{"compound": "amorphous Al2O3 on amorphous InGaZnO4", "system": "In atom (bonded to 5 O at 2.11 to 2.47 Å and 1 N at 2.17 Å; bonded to the added N; 0.6 Å into the amorphous Al2O3 from the interface) at an O vacancy with added N (charge +4; spin moment 1 μB; 1.5 Å into the amorphous Al2O3 from the interface) in a stack", "method": "PBEsol ΔSCF on HSE06 geometries", "remark": "atoms' shifts narrowly missed their lab check; one small model of the interface; includes a wider rearrangement of the stack; an unsure alignment; atoms move off their sites; the band offset between the layers probably has the wrong sign", "In 3d initial-state shift with respect to the average binding energy in the interior of the amorphous InGaZnO4 without the defect [eV]": 0.62, "final-state contribution to the In 3d core-level shift relative to the mean line inside defect-free amorphous InGaZnO4 [eV]": 0.03}